Calculated properties

compound & space group & system & theory & remark & result \\
\hline
hydroxylated bixbyite Y2O3(111) with 3.1 bridging OH/nm² & - & reaction O-H* + O-Y(C5H5)2* → (O)2Y(C5H5)* + CpH (later ligand exchange; following O-H* + YCp3 → O-Y(C5H5)2* + CpH; the grafted Y is bonded to one O and one OH of the surface), 1.94 nm² cell & rev-vdW-DF2//r2SCAN+rVV10 & not checked against measurements; includes a rearrangement after desorption & desorption energy E_des (gaseous product) -0.19 eV \\
*BHF2 → *BF2 + *H over Ir(100) & - & - & optB88-vdW//rev-vdW-DF2 & the same calculation in rev-vdW-DF2 missed its lab check; no saddle, as the path falls straight to the products; a reactant or product has no intact minimum & E_max(proposed path) − E(gas-phase reactant) -0.18 eV \\
reaction Ni(dmap)2* → Ni(CH3N(CH3)CH2C(CH3)O)(dmap)* + H* on Ni/Si-terminated NiSi(111) precovered with 2.6 N(CH3)2 per nm² & - & 1.54 nm² cell, dmap: 1-dimethylamino-2-propoxide & rev-vdW-DF2 & this method missed its lab check on clean surfaces' barriers; the layer rearranges into a higher form than its reference, and a lower one may exist; a lower path, on which other bonds change too, may exist & energy barrier for the surface reaction from the adsorbed initial state 2.17 eV \\
tetragonal GeO2 & - & point defect Cu(Ge), charge -2, spin 1/2, about C2h symmetry, nucleus: O with 3 Ge at 1.87 to 1.90 Å, 4.44 Å from the atom with the most spin, mean of 4 alike & HSE06 & - & smallest-magnitude principal value of the ¹⁷O hyperfine tensor -0.85 MHz; ¹⁷O HFC principal value A_ii (second largest in magnitude) -0.89 MHz; ¹⁷O A-tensor eigenvalue of largest magnitude -2.41 MHz; A_iso^core(¹⁷O) 0.29 MHz \\
N2 on Ru(0001) precovered with C6H10 (2,3-dimethylbutadiene) at 1.3 per nm² & - & 1.59 nm² cell, dmbd: 2,3-dimethylbutadiene & r2SCAN+rVV10//rev-vdW-DF2 & the same calculation in rev-vdW-DF2 missed its lab check on clean surfaces & chemisorption or physisorption energy (negative if bound) -0.89 eV \\
titanium nitride (TiN) & Fm-3m & ordered alloy with Si substituting for 1 of 8 N atoms, neutral Ti8N7Si cell of symmetry Fm-3m, in tension along [100], other stresses relaxed & r2SCAN & - & length of the most stretched Ti–N bond at 0% tensile strain 2.036 Å; length of the most stretched Ti–N bond at 1% tensile strain 2.058 Å; length of the most stretched Ti–N bond at 2.5% tensile strain 2.091 Å; length of the most stretched Ti–N bond at 5% tensile strain 2.147 Å; length of the most stretched Ti–N bond at 7.5% tensile strain 2.201 Å; length of the most stretched Ti–N bond at 10% tensile strain 2.260 Å \\
α-cristobalite SiO2(101) with 4.9 single silanols per nm² & - & band of the rock of CH3 bonded to Si (mixed with the antisymmetric Si-C stretch of CH3 bonded to Si; the 3rd highest in wavenumber of 3 such; 2 modes per cell) at the reacting site before the step O-SiMe3* + MoO2Cl2 → O-MoO2Cl* + SiMe3Cl (earlier: SiMe3(NMe2) binds at O-H and loses NMe2 as HNMe2), 1.6 nm² cell & r2SCAN+rVV10 & such values missed their lab check in r2SCAN+rVV10; less sure, as it couples to atoms that were held & harmonic frequency ω of the band's lowest-frequency mode 665 cm-1; harmonic wavenumber of the highest mode in the band 694 cm-1 \\
rhombohedral perovskite AlLaO3 & - & H(i)-Ca(La) complex, charge 0, C1 symmetry, local vibrational mode: the highest of 3, mainly a stretch of O-H & RPBE at r2SCAN's lattice & rough, as the stretch pulls hard on its neighbours & harmonic frequency ω 3174 cm-1 \\
tantalum aluminum carbide (Ta2AlC) & P6_3/mmc & molybdenum diffusing by the vacancy mechanism, on Al's site, paired with a vacancy of Al & PBEsol on r2SCAN geometries & the same calculation in r2SCAN missed its lab check & activation energy of diffusion at a fixed vacancy concentration 1.32 eV \\
the reaction Si2H6* → SiH3SiH2* + H* on Mo(110) precovered with 2.3 acac per nm² & - & 1.75 nm² cell, acac: acetylacetonate & r2SCAN+rVV10//rev-vdW-DF2 & the same calculation in rev-vdW-DF2 missed its lab check on clean surfaces' barriers; the layer has a lower arrangement that the search missed; further bonds break past the saddle; the top lies below the separated reactants or products & apparent activation energy relative to the gas-phase reactant -2.04 eV \\
gallium nitride (GaN) & - & point defect B(Ga), charge +1, C3v symmetry, local vibrational mode: the highest of 6, 2-fold degenerate & r2SCAN & - & harmonic frequency ω 912 cm-1; ω_harm (reduced displacement set for functional comparison) 919 cm-1; harmonic LVM frequency for ¹⁰B instead of ¹¹B at the defect B site 942 cm-1 \\
clean monoclinic HfO2(-111) & - & ordered monolayer of the carboxylic acid C12H25NO2 (R-COOH → RCOO* + H*, R = 11-aminoundecyl, H* on a surface anion), 4.58 molecules per nm², 2 per cell & optB88-vdW on rev-vdW-DF2 geometries & not checked against measurements & per-molecule reaction energy ΔE_r (from the uncoated surface and gaseous reactant, ΔE_r < 0 favorable) -3.54 eV \\
SnSSe/SnS2 van der Waals bilayer in AbC AbC stacking, upper SnSSe layer with Se facing SnS2, S facing vacuum and Sn in between & - & sites lettered from the bottom, anions in capitals, strained to a common lattice & LDA & not checked against measurements & vertical separation between the closest atomic planes of neighboring layers 2.796 Å; electrostatic potential step Δφ across the slab (vacuum above minus below) -159.4 mV; interlayer shear frequency ω_S in the rigid-layer model 22.6 cm-1; layer-breathing mode (LBM) frequency for rigid layers 32.4 cm-1 \\
amorphous In-Ga-Zn oxide (In:Ga:Zn = 4:1:1) & - & In atom (bonded to 5 O; 2.48 Å from the defect) at interstitial H (charge -1; as H on metal; nearest metals Ga at 1.6 Å, Zn at 1.8 Å, In at 2.5 Å, Zn at 2.7 Å and Ga at 3.1 Å) & HSE06 on r2SCAN geometries & such values missed their lab check, which had only other elements; a learned potential made the glass; usually not the lowest form at this charge; includes a lasting rearrangement of the glass; the sign means little, as η is near 1 & ¹¹⁵In nuclear quadrupole coupling constant (C_Q) 248 MHz \\
a 6-atom Zn cluster on monolayer h-BN & - & lowest form found, unreacted with the surface & HSE06+D3(BJ)//r2SCAN+rVV10 & the same calculation in r2SCAN+rVV10 missed its lab check; a larger cell may hold a lower, longer shape & energy gain per atom on clustering of isolated adatoms (positive if clustering is favorable) 0.14 eV; binding energy per atom relative to free atoms (positive = bound) 0.37 eV; E_frag (4 + 2 atoms, fragments adsorbed) 0.24 eV \\
the aqueous oxidation of the Si-Si bond of Si(OH)-Si at a corner of a ten-atom cage cut from silicon and capped with H, as on a (111) face (a cluster model of silicon) by H2SO5 & - & 3 further explicit waters, etchant at 1 mol/L, its parts already together, multistep oxidation & ωB97M-V/C-PCM//B3LYP-D4 & this method missed its lab check; in ωB97M-V/SMD it lies below a neighboring minimum, so is no barrier from that side & Gibbs activation energy ΔG‡ of TS1 measured from the separate reactants (2 H transfers with formation of the Si-O bond, 25 °C) 82.7 kJ/mol \\